Compound, System, Functional, ε(+2/+1) − E_VBM at ΔV/V = -1.5% (hydrostatic) [eV], ε(+2/+1) − E_VBM at ΔV/V = +1.5% (hydrostatic) [eV], "E_v-referenced +2/+1 charge-state transition energy at -2% biaxial strain in the (001) plane, most favourable orientation [eV]", "E_v-referenced +2/+1 charge-state transition energy at +2% biaxial strain in the (001) plane, most favourable orientation [eV]", "Thermodynamic transition level (+2/+1) relative to the valence band maximum, uniaxial stress along [110] giving -1% strain, energetically preferred orientation [eV]", "Thermodynamic transition level (+2/+1) relative to the valence band maximum, uniaxial stress along [110] giving +1% strain, energetically preferred orientation [eV]"
diamond cubic silicon, "complex formed by sulfur at a substitutional site and sulfur at a substitutional site, lowest-energy structure taken separately for each charge", hybrid DFT (HSE06), 0.769, 0.797, 0.617, 0.580, 0.714, 0.771